compound & system & method & remark & thermochemical threshold at 0 K [eV] \\
\hline
the gas-phase dissociative electron attachment e⁻ + MoO2Cl(OEt) → MoOCl(OEt) + O⁻ & - & B2GP-PLYP-D3(BJ)//ωB97X-D3(BJ) & not checked against measurements & 5.26 \\
dissociative ionization of gas-phase BClI by electron impact to give BCl⁺ + I + 2e⁻ & - & PBE0-D3(BJ)//ωB97X-D3(BJ) & not checked against measurements & 11.94 \\
gas-phase ion-pair formation e⁻ + TaEtCl → TaEt⁺ (rearranged) + Cl⁻ + e⁻ & - & CCSD(T)//ωB97X-D3(BJ) & not checked against measurements; a ground state's spin is unsure; spin-contaminated & 8.33 \\
gas-phase ion-pair formation e⁻ + Co(NMe2) → Co⁺ + NMe2⁻ + e⁻ & - & CCSD(T)//ωB97X-D3(BJ) & not checked against measurements; a ground state's spin is unsure & 9.51 \\
dipolar dissociation (DD) channel e⁻ + SbOBr → O⁻ + [SbBr]⁺ + e⁻ (gas phase) & - & CCSD(T)//ωB97X-D3(BJ) & not checked against measurements & 11.32 \\
gas-phase dissociative ionization e⁻ + SiMe(NMe2)3 → SiMe(NMe2)2⁺ + NMe2 + 2 e⁻ & - & r2SCAN-D4//ωB97X-D3(BJ) & not checked against measurements & 9.01 \\
gas-phase dissociative electron attachment e⁻ + Hf(MeCp)Me → Hf(MeCp) + CH3⁻ & - & B2GP-PLYP-D3(BJ)//ωB97X-D3(BJ) & not checked against measurements; spin-contaminated & 3.13 \\
gas-phase dissociative electron attachment e⁻ + CH2(SiMe3)2 → CH2SiMe3⁻ + SiMe3 & parent molecule: bis(trimethylsilyl)methane & PBE0-D3(BJ)//ωB97X-D3(BJ) & not checked against measurements & 3.07 \\
electron-induced dipolar dissociation of gaseous As(NH2)2 into As(NH2)⁺ and NH2⁻ & - & r2SCAN-D4//ωB97X-D3(BJ) & not checked against measurements & 9.77 \\
dissociative ionization of gas-phase C2H5I by electron impact to give C2H5⁺ + I + 2e⁻ & parent molecule: iodoethane & PBE0-D3(BJ)//ωB97X-D3(BJ) & - & 10.49 \\
the gas-phase dissociative electron attachment e⁻ + Ti(NCO)4 → Ti(NCO)3⁻ + NCO & - & ωB97M-V//ωB97X-D3(BJ) & not checked against measurements; far from the other functionals & 1.69 \\
the gas-phase ion-pair formation e⁻ + BiH3 → BiH2⁺ + H⁻ + e⁻ & - & CCSD(T)//ωB97X-D3(BJ) & not checked against measurements & 9.85 \\
the gas-phase ion-pair formation e⁻ + GeCl(OH)2 → Ge(OH)2⁺ + Cl⁻ + e⁻ & - & CCSD(T)//ωB97X-D3(BJ) & not checked against measurements & 8.04 \\
the gas-phase dissociative electron attachment e⁻ + Al(SiH3)2 → Al(SiH3)⁻ + SiH3 & - & PBE0-D3(BJ)//ωB97X-D3(BJ) & not checked against measurements & 0.99 \\
gas-phase dissociative electron attachment e⁻ + TaF5(PMe3) → TaF5⁻ + PMe3 & - & r2SCAN-D4//ωB97X-D3(BJ) & not checked against measurements & 0.23 \\
dipolar dissociation (DD) channel e⁻ + FeI3 → I⁻ + [FeI2]⁺ + e⁻ (gas phase) & - & ωB97M-V//ωB97X-D3(BJ) & not checked against measurements; a ground state's spin is unsure & 7.51 \\
gas-phase dissociative electron attachment e⁻ + Ta(NtBu)H2 → Ta(NtBu)H⁻ + H & - & r2SCAN-D4//ωB97X-D3(BJ) & not checked against measurements & 2.33 \\
the gas-phase dissociative ionization e⁻ + TiFCl3 → TiFCl2⁺ + Cl + 2 e⁻ & - & PBE0-D3(BJ)//ωB97X-D3(BJ) & not checked against measurements & 12.95 \\
dipolar dissociation (DD) channel e⁻ + SiBrI → Br⁻ + [SiI]⁺ + e⁻ (gas phase) & - & B2GP-PLYP-D3(BJ)//ωB97X-D3(BJ) & not checked against measurements & 7.49 \\
dissociative electron attachment to gas-phase FeBr2(CO)2 yielding Br⁻ and FeBr(CO)2 & - & PBE0-D3(BJ)//ωB97X-D3(BJ) & not checked against measurements; a ground state's spin is unsure & -0.55 \\
gas-phase dissociative electron attachment e⁻ + Sn(hmds) → Sn⁻ + hmds & hmds: bis(trimethylsilyl)amido & r2SCAN-D4//ωB97X-D3(BJ) & not checked against measurements & 1.74 \\
gas-phase ion-pair formation e⁻ + HfF(NMe2)2 → HfF(NMe2)⁺ + NMe2⁻ + e⁻ & - & r2SCAN-D4//ωB97X-D3(BJ) & not checked against measurements & 9.78 \\
gas-phase dissociative electron attachment e⁻ + CoCp(CO) → Co(CO) + Cp⁻ & - & B2GP-PLYP-D3(BJ)//ωB97X-D3(BJ) & not checked against measurements & 2.24 \\
EI fragmentation Co(CO)(NO) + e⁻ → [NO]⁺ + Co(CO) + 2e⁻ (gas phase) & - & r2SCAN-D4//ωB97X-D3(BJ) & not checked against measurements & 12.19 \\
dissociative electron attachment to gas-phase HfF2 yielding F⁻ and HfF & - & CCSD(T)//ωB97X-D3(BJ) & not checked against measurements; the spin-orbit correction may lower a closed shell slightly too much & 3.46 \\
gas-phase dissociative ionization e⁻ + HfMeF → HfF⁺ + CH3 + 2 e⁻ & - & B2GP-PLYP-D3(BJ)//ωB97X-D3(BJ) & not checked against measurements; the spin-orbit correction may lower a closed shell slightly too much & 10.05 \\
the gas-phase ion-pair formation e⁻ + Mg(CF3)2 → Mg(CF3)⁺ + CF3⁻ + e⁻ & - & B2GP-PLYP-D3(BJ)//ωB97X-D3(BJ) & not checked against measurements & 8.58 \\
gas-phase dissociative ionization e⁻ + InMe3(SMe2) → InMe3 + Me2S⁺ + 2 e⁻ & - & B2GP-PLYP-D3(BJ)//ωB97X-D3(BJ) & not checked against measurements & 9.13 \\
gas-phase dissociative ionization e⁻ + Ga(iPr)3 → Ga(iPr)2⁺ + iPr + 2 e⁻ & - & PBE0-D3(BJ)//ωB97X-D3(BJ) & not checked against measurements & 8.23 \\
dipolar dissociation (DD) channel e⁻ + AlClI → Cl⁻ + [AlI]⁺ + e⁻ (gas phase) & - & r2SCAN-D4//ωB97X-D3(BJ) & not checked against measurements & 8.33 \\
the gas-phase dissociative ionization e⁻ + Ni(allyl)2 → Ni(allyl)⁺ + allyl + 2 e⁻ & - & r2SCAN-D4//ωB97X-D3(BJ) & not checked against measurements & 10.27 \\
O atom elimination from IrO2Br upon gas-phase electron capture to leave the IrOBr⁻ anion & - & ωB97M-V//ωB97X-D3(BJ) & not checked against measurements; unsure, as CCSD(T) disagrees; a ground state's spin is unsure & 1.98 \\